ferroelectric orthorhombic HfO2, La incorporated on the Hf sublattice paired with F incorporated on the O sublattice, charge +1, spin 1/2, on the O site with 3 Hf at a mean 2.10 Å, about C1 symmetry, nucleus: Hf with 7 O at 2.03 to 2.26 Å, 4.01 Å from the atom with the most spin by HSE06 (remark: a lower, rearranged state exists; the electron may be partly the host's own; the isotropic part lacks core polarization) => smallest-magnitude principal value of the ¹⁷⁷Hf hyperfine tensor 8.83 MHz, ¹⁷⁷Hf A-tensor eigenvalue of intermediate magnitude 9.04 MHz, ¹⁷⁷Hf HFC principal value Aii (greatest in magnitude) 24.0 MHz
HfSiO4 (space group I4_1/amd), F incorporated on the O sublattice paired with Al incorporated on the Si sublattice, charge -1, spin 1/2, about Cs symmetry, nucleus: Hf with 7 O at 2.14 to 2.32 Å and 1 F at 2.23 Å, with the most spin by HSE06 (remark: hardly checked against measurements for such a metal; this charge is never the stable one; the orbital term is left out, and may be large; the isotropic part lacks core polarization) => smallest-magnitude principal value of the ¹⁷⁷Hf hyperfine tensor -124 MHz, ¹⁷⁷Hf A-tensor eigenvalue of intermediate magnitude -125 MHz, ¹⁷⁷Hf HFC principal value Aii (greatest in magnitude) -185 MHz
ordered Hf0.5Zr0.5O2 (space group Pc), Al incorporated on the Zr sublattice paired with Al incorporated on the Hf sublattice, polar orthorhombic phase, Hf and Zr in alternate (001) planes, charge -1, spin 1/2, about C1 symmetry, nucleus: Hf with 7 O at 2.00 to 2.42 Å, 2.42 Å from the atom with the most spin by HSE06 (remark: this charge is never the stable one; the isotropic part lacks core polarization) => smallest-magnitude principal value of the ¹⁷⁷Hf hyperfine tensor -10.3 MHz, ¹⁷⁷Hf A-tensor eigenvalue of intermediate magnitude -10.8 MHz, ¹⁷⁷Hf HFC principal value Aii (greatest in magnitude) -11.7 MHz
bixbyite In2O3 (space group Ia-3), Hf on In's site next to Mg on In's site, charge +1, spin 1/2, on the In site with 6 O at a mean 2.18 Å and the In site with 6 O at a mean 2.19 Å, about C1 symmetry, nucleus: Hf with 6 O at 2.04 to 2.18 Å, part of the defect, 4.98 Å from the atom with the most spin by HSE06 (remark: the isotropic part lacks core polarization) => smallest-magnitude principal value of the ¹⁷⁷Hf hyperfine tensor -0.10 MHz, ¹⁷⁷Hf A-tensor eigenvalue of intermediate magnitude 0.10 MHz, ¹⁷⁷Hf HFC principal value Aii (greatest in magnitude) -0.11 MHz
β-Si3N4 (space group P63/m), Hf on Si's site next to interstitial O, charge -1, spin 1/2, about C1 symmetry, nucleus: Hf with 4 N at 1.99 to 2.08 Å and 1 O at 2.04 Å, part of the defect, 2.04 Å from the atom with the most spin by HSE06 (remark: this charge is never the stable one; the isotropic part lacks core polarization) => smallest-magnitude principal value of the ¹⁷⁷Hf hyperfine tensor -27.6 MHz, ¹⁷⁷Hf A-tensor eigenvalue of intermediate magnitude -31.6 MHz, ¹⁷⁷Hf HFC principal value Aii (greatest in magnitude) -32.8 MHz